Calculated properties

Within DFT-r2SCAN, Pd5CdSe [No. 123] is found to have a density of states within about 0.2 eV of the Fermi level of 0.299 states/eV per atom.
Within DFT-HSE06, La2Ag3AuSi4 [No. 21] is found to have a lowest optical phonon at the zone centre (negative if imaginary) of 73.49 cm⁻¹.